Calculated properties

(30$\bar{3}$1)[1$\bar{2}$10] symmetric tilt grain boundary in hcp Ru, uniaxial tensile strain along the GB normal, no Poisson contraction, 0 K, 60-site bicrystal, narrowest width 2.7 Å, GB separation 12 Å, cutoff energy 450 eV
functional: r2SCAN
remark: a lower structure of the boundary may exist; the cell's two boundaries interact
mean lateral stress σ$_{lat}$ at the normal-stress peak, tension positive: 15.8 GPa
shear stress on the boundary plane at the peak normal stress: 0.0 GPa

Σ11 (113)[1-10] symmetric tilt grain boundary in fluorite NiSi2, uniaxial tensile strain along the GB normal, no Poisson contraction, 0 K, 42-site bicrystal, narrowest width 3.8 Å, GB separation 12 Å, cutoff energy 450 eV
functional: r2SCAN
mean lateral stress σ$_{lat}$ at the normal-stress peak, tension positive: 11.2 GPa
shear stress on the boundary plane at the peak normal stress: 0.0 GPa

the Σ13 (320)[001] symmetric tilt grain boundary in fcc Cu, pulled along its normal at 0 K with the lateral lattice held, 50-site bicrystal 3.6 Å across at its narrowest with boundaries 13 Å apart, 450 eV cutoff
functional: r2SCAN
mean lateral stress σ$_{lat}$ at the normal-stress peak, tension positive: 10.5 GPa
shear stress on the boundary plane at the peak normal stress: 0.0 GPa

Zr substituting for Ni at the Σ5 (210)[001] symmetric tilt grain boundary in CsCl-type NiAl, boundary decorated with one Zr atom per 0.37 nm², elongated along its normal at 0 K with the cross-section held fixed, bicrystal cell of 88 sites, smallest width 5.7 Å, interboundary distance 14 Å
functional: r2SCAN
remark: a rearranged structure's, as it gave way in part first, so it may depend much on the loading steps
mean lateral stress σ$_{lat}$ at the normal-stress peak, tension positive: 10.2 GPa
shear stress on the boundary plane at the peak normal stress: 0.0 GPa